surface decomposition of SiFN(CH3)2* to SiN(CH3)2* + F* on the Si termination of tetragonal-phase WSi2(112) / harmonic transition-state theory on rev-vdW-DF2 (remark: this method missed its lab check on barriers) / log10 of the forward rate coefficient in s⁻¹ at 200 °C: 5.0 / log10 of the forward rate coefficient in s⁻¹ at 300 °C: 6.5 / log10 of the forward rate coefficient in s⁻¹ at 400 °C: 7.6 / log10 k_b (s⁻¹ per site, unit coverages) at 300 °C: 4.2
bare W(110), reaction OctPO3H2 → C8H18O3P* + H* (by C-H scission; OctPO3H2 = octylphosphonic acid), 1.48 nm² cell / r²SCAN+rVV10 (remark: this method missed its lab check on barriers; crowded by its periodic images) / energy barrier with respect to the adsorbed state: 0.81 eV / transition-state level, with the zero of energy at the separated reactants: -1.67 eV